| crystal | space group | system | theory | remark | result |
|---|---|---|---|---|---|
| strontium aluminum sulfide SrAl₄S₇ | #15 | - | PBEsol | - | volume 23.9 Å³ per atom |
| tantalum tungsten nitride TaW₂N₃ | #123 | - | HSE06 | - | lowest optical phonon at the zone centre (negative if imaginary) 114.2 cm⁻¹ |
| calcium phosphide Ca₂P | #141 | - | GAM | - | density of states within about 0.2 eV of the Fermi level 0.953 states/eV per atom |
| lithium lanthanum bismuth telluride Li₂LaBiTe₄ | #10 | - | PET-MAD-S 1.6 (machine-learned potential) | - | volume 30.6 Å³ per atom |
| Zr-Ni-Ga compound Zr₆NiGa₂ | #189 | pressure: 2 GPa | r2SCAN | - | lowest optical phonon at the zone centre (negative if imaginary) 109.4 cm⁻¹ |
| Cd₂Zn₂S₃Te | #160 | (0001) plane strained biaxially by -2% | LDA | - | volume 22.8 Å³ per atom |
| Ca-La-Y-Zn compound Ca₄La₃YZn₄ | #8 | - | r2SCAN | - | mean distance from La to its 4 nearest neighbours 3.172 Å; mean distance from Y to its 4 nearest neighbours 3.054 Å |
| TaNbVN3 | Cm | - | LDA | doubtful: it includes the strain energy of another functional's geometry | energy of formation -1.49 eV per atom |